crystal  space group  method  refractive-index anisotropy Δn at 589 nm (when below the direct energy gap)  index of refraction at λ = 589 nm (if hν is below the direct bandgap)
LaCuOTe (lanthanum copper oxytelluride)  P4/nmm  r2SCAN with independent particles and HSE06's gap, at 589 nm  0.137  3.00
Zn$_{5}$SeS$_{4}$  I$\bar{4}$  r2SCAN with independent particles and HSE06's gap, at 589 nm  0.001  2.42
Cd4BeTe5  I-4  r2SCAN with independent particles and G0W0's gap, at 589 nm  0.012  2.91
Mg3ZnS4  P-43m  r2SCAN with independent particles and HSE06's gap, at 589 nm  0.000  2.10
CuAlSeS  I212121  r2SCAN with independent particles and HSE06's gap, at 589 nm  0.005  2.59
Mg$_{3}$Te$_{2}$Se  Cc  r2SCAN with independent particles and HSE06's gap, at 589 nm  0.002  2.35
Al$_{3}$ScN$_{4}$  Pmn2$_{1}$  r2SCAN with independent particles and HSE06's gap, at 589 nm  0.018  2.17
MgV2O5  Cmcm  r2SCAN+U with independent particles and r2SCAN+U's gap, at 589 nm  0.245  2.14
MgCdTe2  P-4m2  r2SCAN+rVV10 with independent particles and HSE06's gap, at 589 nm  0.008  2.69
AlZn$_{2}$CuS$_{4}$  I$\bar{4}$2m  r2SCAN+rVV10 with independent particles and HSE06's gap, at 589 nm  0.007  2.42
Al$_{4}$Ga$_{2}$O$_{9}$  C2/m  r2SCAN with independent particles and HSE06's gap, at 589 nm  0.016  1.75
Sc$_{2}$Ba$_{2}$O$_{5}$  Ima2  r2SCAN with independent particles and HSE06's gap, at 589 nm  0.023  1.98